First-principles data

Crystal; Symmetry; Method; Result
S8 V4 Zn1; No. 216; r2SCAN; "average Bader charge of Zn 0.96 e; average Bader charge of V 1.57 e; average Bader charge of S -0.90 e"
Mg8Au2Ga; C2/m; r2SCAN; "average Bader charge of Mg 1.44 e; average Bader charge of Au -4.08 e; average Bader charge of Ga -3.34 e"
cubic perovskite KTaO3; -; r2SCAN; "average Bader charge of K 0.84 e; average Bader charge of Ta 3.04 e; average Bader charge of O -1.29 e"
C6H18Cl2N2O2Zn; No. 4; r2SCAN+rVV10; "average Bader charge of N -0.56 e; average Bader charge of H 0.08 e; average Bader charge of Zn 1.25 e; average Bader charge of C 0.24 e; average Bader charge of O -0.77 e; average Bader charge of Cl -0.70 e"
SrSnSeS; Pmm2; r2SCAN+rVV10; "average Bader charge of Sr 1.51 e; average Bader charge of Sn 0.95 e; average Bader charge of Se -1.29 e; average Bader charge of S -1.18 e"
Al1 O4 V1; No. 2; r2SCAN; "average Bader charge of Al 2.60 e; average Bader charge of V 2.32 e; average Bader charge of O -1.23 e"
Mo1 N1 Zr1; No. 129; r2SCAN; "average Bader charge of Zr 1.96 e; average Bader charge of Mo -0.10 e; average Bader charge of N -1.86 e"
W3Co20B6; Fm-3m; r2SCAN; "average Bader charge of W 0.86 e; average Bader charge of Co 0.00 e; average Bader charge of B -0.44 e"
CuAuZn4; C2/m; r2SCAN; "average Bader charge of Cu -0.08 e; average Bader charge of Au -0.89 e; average Bader charge of Zn 0.24 e"
C23H13NO2; P21/m; r2SCAN+rVV10; "average Bader charge of C 0.12 e; average Bader charge of H 0.07 e; average Bader charge of O -1.14 e; average Bader charge of N -1.29 e"
Be1 F6 Gd1 Rb1; No. 11; r2SCAN; "average Bader charge of Rb 0.92 e; average Bader charge of Gd 2.38 e; average Bader charge of Be 1.78 e; average Bader charge of F -0.85 e"
Ta4Nb3Ru; P4/mmm; r2SCAN; "average Bader charge of Ta 0.22 e; average Bader charge of Nb 0.12 e; average Bader charge of Ru -1.27 e"